1. cubic zirconium monocarbide (ZrC) (space group Fm-3m), W-on-Zr substitution, rich limits from the elemental reference phases or the onset of spontaneous vacancy formation, neglecting secondary compound phases: r²SCAN (remark: not checked against measurements) solution energy of W under Zr-rich conditions, relative to bulk W 0.91 eV, solution energy of W under C-rich conditions, relative to bulk W -0.23 eV
2. amorphous gallium zinc oxide with an atomic Ga:Zn ratio of 1:1, Ga atom (bonded to 4 O at 1.85 to 1.89 Å), pristine structure from quench run 8: r²SCAN (remark: such values missed their lab check; a learned potential made the glass) C_Q (e²qQ/h) of ⁷¹Ga 8.6 MHz, asymmetry parameter η of the electric field gradient tensor 0.62
3. a-In–Ga–Zn–O with cation ratio In:Ga:Zn = 1:2:1, H atom (neighbours Ga at 1.65 Å (which has 3 O), Zn at 1.76 Å (3 O); nearest O at 2.59 and 2.68 Å) at an O vacancy holding one H (charge 0; as H on metal; the missing O was bonded to 2 Ga and 1 Zn; nearest metals Zn at 1.7 Å, Ga at 1.9 Å, Ga at 1.9 Å, Ga at 3.1 Å and Zn at 3.3 Å): LAK on r2SCAN geometries (remark: not checked against measurements; a learned potential made the glass; it may ionize in a larger cell; this form is never the stable one in HSE06) isotropic hyperfine constant A_iso of ¹H 126 MHz, ¹H hyperfine interaction along the principal axis of weakest coupling 117 MHz, A_mid(¹H) (hyperfine principal value of intermediate magnitude) 119 MHz, principal ¹H hyperfine coupling constant of greatest magnitude 143 MHz
4. germanium (Ge), defect pair of Bi on a lattice site and N on a lattice site, lowest-energy configuration for each charge state: r²SCAN V_rel (q = 0) -6.9 Å3, dE_f/dε for biaxial strain in the (001) plane, tension positive, q = 0 40 meV/%, strain derivative of the defect formation energy for uniaxial stress along [110] (tensile strain positive), charge state 0, minimum over defect orientations -40 meV/%, strain sensitivity of the defect formation energy under [110] uniaxial tensile stress, signed maximum over orientations (q = 0) 79 meV/%
5. gaseous CF3CH=CHF, name: (E)-1,3,3,3-tetrafluoropropene: G0W0@ωB97X-D3(BJ)//ωB97X-D3(BJ) IE of occupied level 1, numbered from the top with degenerate levels merged 11.3 eV, IE of occupied level 2, numbered from the top with degenerate levels merged 14.5 eV, IE of occupied level 3, numbered from the top with degenerate levels merged 14.8 eV, IE of occupied level 4, numbered from the top with degenerate levels merged 15.4 eV, IE of occupied level 5, numbered from the top with degenerate levels merged 15.9 eV, IE of occupied level 6, numbered from the top with degenerate levels merged 17.0 eV
6. free-standing Hf0.5Zr0.5O2 slab (parent phase: polar orthorhombic Pca21, orientation: (111), cation layers: 5), c-axis polarization, plane-by-plane Hf/Zr alternation, 2 extra F⁻ on the + surface and as many F in place of O on the − surface per 45 Å² cell: LDA on r2SCAN+rVV10 geometries (remark: not checked against measurements) vacuum level difference between the polar faces (positive minus negative) 0.09 eV
7. reaction hfac* → CF3C(O)CC(CF3)O* + H* on Al/Cu-terminated η2-CuAl(001) (axes b < c < a), hfac: hexafluoroacetylacetonate: optB88-vdW//rev-vdW-DF2 (remark: not checked against measurements) reaction energy at infinite separation of the adsorbed species 0.67 eV
8. tetragonal Ru2Al3 (space group I4/mmm), S diffusing interstitially: r2SCAN+rVV10 on rescaled r2SCAN geometries (remark: not checked against measurements) migration energy for three-dimensional diffusion excluding zero-point energy 3.12 eV, migration energy Em for three-dimensional diffusion including r2SCAN ZPE 3.10 eV
9. amorphous indium gallium oxide with an atomic In:Ga ratio of 2:1, interstitial H (charge -1): r²SCAN (remark: not checked against measurements; a learned potential made the glass; without the cell's charged background, about 0.2 eV higher per unit of positive charge; with the core hole its sign may differ; some sites aren't minima in HSE06; some sites include a lasting rearrangement of the glass; most sites probably have a lower form) initial-state O 1s core-electron binding energy shift (ΔCEBE) from the same atoms in the defect-free host, averaged over O within 4 Å of the defect, mean of 32 sites sampled -0.09 eV, initial-state O 1s binding energy shift (averaged over O atoms within 4 Å of the defect, relative to the same atoms in the defect-free structure, minimum of 32 sites) -0.26 eV, initial-state O 1s core-electron binding energy shift (ΔCEBE) from the same atoms in the defect-free host, averaged over O within 4 Å of the defect, maximum of 32 sites sampled 0.12 eV
10. Ru(0001) with no preadsorbed species, band of the rock of CH3 bonded to three Ru (4 modes per cell) at the reacting site before the step AlMe2* → AlMe* + Me* (earlier: AlMe3 monomer dissociates at its bond to Me), slab model with a cell area of 1.0 nm²: rev-vdW-DF2 (remark: such values missed their lab check in r2SCAN+rVV10; one Me had left the Al atom beforehand, which the equation doesn't show; other bonds also changed, which the equation doesn't show) intensity-weighted mean harmonic frequency 438 cm^-1
11. 2H-WSe2 (space group P63/mmc), Nb on W's site next to O on Se's site, 2H polytype, at the measured lattice, charge -1, Cs symmetry, local vibrational mode: the 3rd highest of 5: r²SCAN ν_harm(¹⁸O) − ν_harm(¹⁶O) for isotopic substitution of the defect O -25.0 cm^-1
12. α-Al2O3(0001) (hydroxylated, 15.3 μ-OH/nm²), ordered monolayer of the aminosilane C15H33NSi (O-H* + R-SiMe2(NMe2) → O-SiMe2R* + HNMe2, R = undec-10-enyl), molecular coverage 2.04 nm⁻², 2 per periodic cell: rev-vdW-DF2 (remark: this kind of calculation missed its lab check; such changes were mostly too negative) surface-dipole contribution to the work function change on coating (vacuum-level step, no band bending) 0.52 eV
13. 3C-SiC (space group F-43m), C on Si's site next to C on Si's site, 3C polytype, charge +2, Cs symmetry, atom: the defect's C with the shorter distance to its nearest C, with 3 C as neighbours: r²SCAN (remark: the structure may be metastable in r2SCAN) on-site force constant along the stiffest axis (all other atoms fixed) 35.3 eV/Å², on-site force constant along the intermediate principal axis (all other atoms fixed) 24.4 eV/Å², self-force constant along the softest principal axis with the rest of the lattice frozen 9.21 eV/Å²
14. atomic H adsorbed on Mo(110) precovered with 2.3 (EtCp) per nm², 1.75 nm² cell: RPBE//rev-vdW-DF2 (remark: the same calculation in rev-vdW-DF2 missed its lab check on clean surfaces) reaction energy of formation from gaseous H2 -0.39 eV
15. CO2 on nickel-terminated δ-Ni2Si(100) (axes b < a < c) with a pre-existing CO coverage of 5.7 per nm², periodic surface cell of 1.05 square nanometres: r2SCAN+rVV10//rev-vdW-DF2 (remark: the same calculation in rev-vdW-DF2 missed its lab check on clean surfaces) adsorbate binding energy (negative = attractive) -0.31 eV
16. the aqueous oxidation of the Si-H bond of Si(SiH3)2(OH)-H (a cluster model of silicon) by H2O2, 3 further explicit waters, etchant at 1 mol/L, multistep oxidation: ωB97M-V/C-PCM//B3LYP-D4 (remark: this method missed its lab check) free energy ΔG of the reaction intermediate referenced to infinitely separated reactants (adduct, 25 °C) 79.9 kJ mol⁻¹, TS2 free energy relative to the sum of the isolated reactants (H-O forms as Si-H and O-O break with H transfer, T = 25 °C) 129.5 kJ mol⁻¹
17. β-Si3N4(0001) with NH2 and NH coverages of 6.0 and 6.0 nm⁻², gain peak (mostly the antisymmetric N-H stretch of hydrogen-bonded NH2 bonded to Si) in the infrared difference spectrum (after less before, reacting groups only, field normal to the surface, 20 cm-1 line width) of the step Ru(dmbd)(CO)3 → Ru(dmbd)(CO)2* + CO (dmbd = 2,3-dimethylbutadiene), slab model with a cell area of 1.5 nm²: r2SCAN+rVV10 (remark: such values missed their lab check in r2SCAN+rVV10; the product may have lower forms) vibrational frequency in the harmonic approximation 3633 cm^-1
18. amorphous indium zinc oxide with an atomic In:Zn ratio of 1:2, O atom (bonded to 4 In; 3.48 Å from the defect) at an O vacancy holding two H (charge +2; as one H on metal and a hydroxyl; the missing O was bonded to 2 In and 2 Zn; nearest metals In at 2.1 Å, Zn at 2.1 Å, Zn at 2.4 Å, In at 2.8 Å and Zn at 3.0 Å): r²SCAN (remark: such values missed their lab check; a learned potential made the glass) C_Q (e²qQ/h) of ¹⁷O 1.98 MHz, asymmetry parameter η of the electric field gradient tensor 0.81
19. (100) surface of HfF4, ligand transfer F* + SiCl4 → Cl* + SiFCl3, which hands Cl to a top Hf atom (originally bonded to 6 F; already with 2 Cl in place of as many F), in-plane supercell area: 1.52 nm2: transition-state theory on r2SCAN+rVV10 (remark: this method missed its lab check on barriers) log10 of the pseudo-first-order rate constant in s⁻¹ per free site, from the gas at 1 Torr and 150 °C -11.5, log10 of the pseudo-first-order rate constant in s⁻¹ per free site, from the gas at 1 Torr and 250 °C -9.3, log10 of the pseudo-first-order rate constant in s⁻¹ per free site, from the gas at 1 Torr and 350 °C -7.7, log10 of the unimolecular rate constant in s⁻¹ at 150 °C, adsorbed state to transition state -4.4, log10 of the unimolecular rate constant in s⁻¹ at 250 °C, adsorbed state to transition state -1.5, log10 of the unimolecular rate constant in s⁻¹ at 350 °C, adsorbed state to transition state 0.5
20. uncoated NiAl(110) substrate, ordered monolayer of the carboxylic acid C13H23F3O2 (R-COOH → RCOO* + ½ H2, R = 12,12,12-trifluorododecyl), molecular coverage 4.33 nm⁻², 1 per periodic cell: BEEF-vdW on rev-vdW-DF2 geometries (remark: not checked against measurements) average reaction energy per adsorbate (uncoated surface and gas as reference, negative = favourable) -2.23 eV, work function of the bare surface 4.93 eV
21. twofold-coordinated O with a dangling bond (bonded to two Al) near the a-Al2O3/monolayer-MoS2 interface, 1.7 Å into the amorphous Al2O3 from interface 1, total charge 0, reaction: O-H + H′2 → O-H′ + HH′: RPBE (remark: one path at one site in one model; an end point may not be fully relaxed; the path dips below its start; not checked against measurements) total-energy change from initial to final state -0.07 eV
22. hydroxylated α-cristobalite SiO2(101) with 4.9 single silanols per nm², etch step (*O)SiF3 + HF(g) + NH3(g) → *OH + NH3(g) + SiF4(g) (HF breaking the last Si-O back bond, with NH3 as the proton's relay; once the site has reacted with 2 HF), in-plane supercell area: 1.63 nm2: transition-state theory on ωB97M-V//r2SCAN+rVV10 (remark: r2SCAN+rVV10 missed its lab check on barriers; a higher saddle may lie on the way; a lower path may exist; the products lie above the transition state) log10 of the unimolecular rate constant in s⁻¹ at 25 °C, adsorbed state to transition state -0.6, log10 of the unimolecular rate constant in s⁻¹ at 250 °C, adsorbed state to transition state 5.3, log10 of the unimolecular rate constant in s⁻¹ at 600 °C, adsorbed state to transition state 8.5
23. gaseous V(OH)(OEt)3, name: triethoxo(hydroxo)vanadium: binary-encounter-Bethe (BEB) theory on G0W0 levels//ωB97X-D3(BJ) (remark: not checked against measurements) kiz (Maxwellian, Te = 2 eV) 5.2e-16 m³/s, kiz (Maxwellian, Te = 3 eV) 4.6e-15 m³/s, kiz (Maxwellian, Te = 5 eV) 3.3e-14 m³/s, kiz (Maxwellian, Te = 10 eV) 1.8e-13 m³/s
24. a-In2O3, O atom (bonded to 3 In at 2.11 Å), pristine structure from quench run 6: r²SCAN (remark: such values missed their lab check; a learned potential made the glass) C_Q (e²qQ/h) of ¹⁷O 5.98 MHz, asymmetry parameter η of the electric field gradient tensor 0.40
25. cleavage of the Ge–Si bond by HF in water for the Ge(SiH3)(OH)2-SiH3 cluster model of SiGe, 4 additional explicit water molecules, 1 M etchant, associative pathway, not the lowest path found: ωB97M-V/C-PCM//B3LYP-D4 (remark: this method missed its lab check; ωB97M-V's barriers for Ge and SiGe are far above those from measured etch rates) Gibbs free energy of activation ΔG‡ at 25 °C for the greatest climb from the reactants or any previously reached minimum 155.6 kJ mol⁻¹
26. Ce-doped wurtzite ZnO with Ce on 4.17% of cation sites and charge-compensating vacancies on 4.17% of cation sites, fully relaxed, single Zn44Ce2O48 SQS: r²SCAN (remark: not checked against measurements) longitudinal acoustic velocity along c (open circuit) 6.23 km s⁻¹
27. α-Ga2O3 (R-3c) with 1.04 at.% of the O sublattice occupied by H (6.5×10^20 cm^-3), periodically doped with neutral impurities, r2SCAN cell parameters from before doping, excluding SOC: TASK on r2SCAN geometries (remark: the same calculation in HSE06 missed its lab check) computed band gap change of the undoped host at the same electron concentration in a jellium background -0.018 eV, electron effective mass from the plasma frequency (undoped host in jellium, same n) 0.387 mₑ, unscreened ωp of the jellium-compensated pristine host at equal electron concentration 1.52 eV
28. zinc-blende InP (space group F-43m), interstitial Au, charge +1: HSE (remark: rough, as an atom is too loosely held to be harmonic) minimum principal value of the onsite force-constant tensor Φii of the gold atom 1.5 eV/Å², Au self-force constant in the principal direction of intermediate stiffness 6.0 eV/Å², largest eigenvalue of the on-site force-constant matrix of Au 6.0 eV/Å²
29. hexagonal lanthanum(III) oxide, defect pair of an Al-on-La substitution and a Zr-on-La substitution, C1-symmetric defect with net charge -1: r²SCAN average distance between the defect Al atom and 4 neighboring O atoms 1.792 Å, net spin magnetic moment 0 Bohr magnetons
30. CCO adsorbed on Rh(211) with a precoverage of 3.7 CHC nm⁻², periodic surface cell of 1.07 square nanometres: optB88-vdW//rev-vdW-DF2 (remark: the same calculation in rev-vdW-DF2 missed its lab check on clean surfaces) formation energy referenced to gas-phase CH4, H2O and H2 2.85 eV, ΔE_ads relative to the clean surface (positive = weaker adsorption) 0.33 eV
31. hydroxylated (-111) surface of monoclinic HfO2 with 2.3 terminal OH/nm² and 2.3 bridging OH/nm², band of the C-C stretch of CH2 bonded to C and Si (mixed with the C-C stretch of CH3 bonded to C; rock of CH3 bonded to C; the lower in wavenumber of 2 such; one mode per cell) at the reacting site after the step O-H* + Si(nPr)Cl3 → O-Si(nPr)Cl2* + HCl, slab model with a cell area of 1.3 nm²: rev-vdW-DF2 (remark: the product may have lower forms) mean length of the bonds involved in the stretch 1.533 Å
32. gas-phase dissociative ionization e⁻ + TaF4(NHMe) → TaF3(NHMe) + F⁺ + 2 e⁻: CCSD(T)//ωB97X-D3(BJ) (remark: not checked against measurements) thermochemical reaction threshold ΔE(0 K) 23.63 eV